DFT results

- O interstitial in amorphous Ga2O3, at a site where it rests at charge 0 as a peroxide ion, with O bonded to Ga at 1.92 Å, Ga at 2.08 Å, and O bonded to Ga at 1.89 Å, Ga at 2.10 Å: DD-PBE0 (remark: a learned potential made the glass; not checked against measurements, and a related check on crystals missed; one site in one model; includes a lasting rearrangement of the glass) trap depth Ec − Et (0/2-) 2.21 eV, trap level Et − Ev (0/2-) 2.77 eV
- near-interface Ge vacancy in a pseudomorphic Si0.75Ge0.25/Si(001) heterostructure, 0.7 Å into the Si0.75Ge0.25 from interface 1, at a site bonded to 4 Si: TASK (remark: one site in one model; shallow levels aren't counted; the defect moves or rebonds away from this site; a nearby site is lower; a lower state of another sort isn't counted) stable charge state at the VBM of Si0.75Ge0.25 0.00 e, thermodynamically stable charge state at EF = E_CBM in Si0.75Ge0.25 -2 e
- amorphous phase of In-Ga-Zn-O with 5:1:6 cation stoichiometry, O atom (bonded to 2 In and 2 Zn at 1.88 to 2.20 Å), defect-free, quenched sample 1: LAK on r²SCAN geometries (remark: such values missed their lab check; a learned potential made the glass; the sign means little, as η is near 1) oxygen-17 quadrupolar coupling C_Q 1.99 MHz
- perovskite SrTiO3 with 1 Bi and 1 Na both substituting for Sr per 4 formula units, lowest arrangement found, stress-free, space group Pm: r²SCAN+rVV10 (remark: not checked against measurements) effective number of neighbours coordinating sodium 9.2, largest sodium shift from the ideal position 0.25 Å, average distance from Bi to its bonded neighbors 2.342 Å, minimum bond length around Bi 2.245 Å, effective number of neighbours coordinating bismuth 5.2, largest bismuth shift from the ideal position 0.51 Å